Computed values

| crystal | space group | theory | electronic DOS in a window of about ±0.2 eV centered on the Fermi energy [states/eV per atom] | energy relative to the rutile phase [meV per atom] |
|---|---|---|---|---|
| PdO2 | I41/amd | DFT (PBE) | 0.558 | 122.6 |